DFT-PBEsol gives a vanadium-for-Cr substitution in RhCr2 (space group #227) (1-in-16 replacement) an energy of substitution of -0.3 eV. PET-OMat-S (machine-learned potential) gives a Ba-for-Sr substitution (Ba_Sr) in AgPt3Sr2Sb4 (space group #21) (1-in-6 replacement) an energy of substitution of -0.2 eV. GAM predicts that a Zn-for-Cu substitution (Zn_Cu) in InCuSiTe4 (space group #82) (1-in-5 replacement) (remark: doubtful: it includes the strain energy of another functional's geometry) has an energy of substitution of 0.1 eV. DFT-HSE06 predicts that a Pt-for-Zr substitution (Pt_Zr) in a sheet of SnZrHfSe6 (1-in-4 replacement) (remark: doubtful: it includes the strain energy of another functional's geometry) has an energy of substitution of 3.1 eV. PET-OMat-S (machine-learned potential) predicts that a Nb-for-Ag substitution (Nb_Ag) in silver thioaluminate (AgAlS2) (space group #156) (1-in-9 replacement) has an energy of substitution of 1.3 eV. r2SCAN+SOC predicts that a Ca-for-Ba substitution (Ca_Ba) in rhombohedral barium carbodiimide (1-in-12 replacement) (remark: doubtful: it includes the strain energy of another functional's geometry) has an energy of substitution of 0.0 eV. DFT-PBEsol predicts that a Mo-for-Si substitution (Mo_Si) in pyrite-type SiN2 (1-in-16 replacement) has an energy of substitution of 5.4 eV. AM05 predicts that a Pb-for-Al substitution (Pb_Al) (site 1 of 2) in Al2In4P3As3 (space group #156) (1-in-8 replacement) (remark: doubtful: it includes the strain energy of another functional's geometry) has an energy of substitution of 1.5 eV.